Calculated properties

Calculations on the reaction GeH4(g) → GeH3* + H* (dissociative adsorption; GeH3 goes to the Ge atom and H to the Si atom) at neighbouring atoms of two dimers in one row (bare Si and bare Ge) on adsorbate-free Si(001)-(2×1) (periodic surface cell, 2.36 nm²) with rev-vdW-DF2//r2SCAN+rVV10 (remark: r2SCAN+rVV10 missed its lab check on barriers; a state with two lone dangling bonds may have a lower, spin-polarized form) yield an energy barrier measured from the adsorbed state of 0.49 eV, a transition-state energy relative to the separated reactants of 0.09 eV, an activation energy of the reverse reaction of 1.58 eV and an overall activation energy, largest rise from any state to a later one of 0.49 eV.
With ωB97M-V//r2SCAN+rVV10, we obtain for the reaction Ru(CO)3(tmm·H)* + H2 → RuH(CO)3* + tmm·H2 on a-Ta₂O₅ (4.7 OH/nm²) after the reaction O-H* + Ru(tmm)(CO)₃ → O-Ru(CO)₃(tmm·H)* (simulation cell cross-section 1.27 nm²) (remark: not checked against measurements; one patch of a glass that a learned potential made; the slab has a lower form) a reaction barrier from the adsorbed state of 1.73 eV, a transition-state energy relative to the separated reactants of 1.35 eV, an energy of the adsorbed products relative to the separated reactants of -1.05 eV, a reaction energy from the separated reactants to the separated products of 0.18 eV and an energy cost of desorbing the volatile by-product of 1.23 eV.